elementary step Ir(CH2CHCH2)(CO)3* → Ir(CH2CHCH)(CO)3* + H* on O-covered Ir(111) with 7.4 preadsorbed O atoms per nm², lateral cell area: 1.61 nm²; harmonic transition-state theory on rev-vdW-DF2 (remark: this method missed its lab check on clean surfaces' barriers; the barrier may be far too high, as the path may not begin at the reactant's lowest pose; may be too fast, as any rise to the separated fragments isn't counted); log10 of the reactive sticking coefficient at 300 °C, neglecting site blocking by the layer: 0.0
elementary step HCHO* → HCO* + H* on (CH3)3CN-covered Mo(110) with 2.9 preadsorbed (CH3)3CN per nm², lateral cell area: 1.75 nm²; harmonic transition-state theory on rev-vdW-DF2 (remark: this method missed its lab check on clean surfaces' barriers; any barrier to entering the layer is left out); log10 of the reactive sticking coefficient at 300 °C, neglecting site blocking by the layer: 0.0
AlH(CH3)2* → AlH(CH3)* + CH3* step on a mixed Al/Ni-terminated NiAl(110) slab carrying 2.4 co-adsorbed Cp per nm², lateral cell area: 1.64 nm²; harmonic transition-state theory on optB88-vdW//rev-vdW-DF2 (remark: the same calculation in rev-vdW-DF2 missed its lab check on clean surfaces' barriers; the search may have missed a lower arrangement of the layer; any barrier to entering the layer is left out); log10 of the reactive sticking coefficient at 300 °C, neglecting site blocking by the layer: 0.0
reaction Rh(C2H4)2(acac)* → Rh(CH3C(O)CHC(CH2)O)(C2H4)2* + H* on Rh(111) precovered with 10.2 Si per nm², 1.57 nm² cell, acac: acetylacetonate; harmonic transition-state theory on RPBE//rev-vdW-DF2 (remark: the surface itself rearranges; may be too fast, as any rise to the separated fragments isn't counted); common logarithm of the reaction probability per molecule striking the surface from the gas at 300 °C: -2.8
elementary step SiH4* → SiH3* + H* on Cl-covered Ru(0001) with 6.9 preadsorbed Cl atoms per nm², lateral cell area: 1.02 nm²; harmonic transition-state theory on rev-vdW-DF2 (remark: this method missed its lab check on clean surfaces' barriers; any barrier to entering the layer is left out); log10 of the reactive sticking coefficient at 300 °C, neglecting site blocking by the layer: 0.0
reaction SiH3N(CH3)2* → N(CH3)2* + SiH3* on Co/Si-terminated CoSi(100) precovered with 2.6 acac per nm², 1.56 nm² cell, acac: acetylacetonate; harmonic transition-state theory on RPBE//rev-vdW-DF2 (remark: only an estimate, as no saddle converged; may be too fast, as any rise to the separated fragments isn't counted); log10 of the reactive sticking coefficient at 300 °C, neglecting site blocking by the layer: -22.2
the reaction RuCp2* → Ru(Cp)* + (Cp)* on Al-terminated RuAl(100) precovered with 22.3 Ru per nm², 1.61 nm² cell; harmonic transition-state theory on RPBE//rev-vdW-DF2 (remark: the program warned about an electronic state; the search may have missed a lower arrangement of the layer; may be too fast, as any rise to the separated fragments isn't counted); common logarithm of the reaction probability per molecule striking the surface from the gas at 300 °C: 0.0
the reaction AlI3* → AlI2* + I* on Al/Ir-terminated IrAl(110) precovered with 15.6 Ir per nm², 1.02 nm² cell; harmonic transition-state theory on RPBE//rev-vdW-DF2 (remark: may be too fast, as any rise to the separated fragments isn't counted); common logarithm of the reaction probability per molecule striking the surface from the gas at 300 °C: 0.0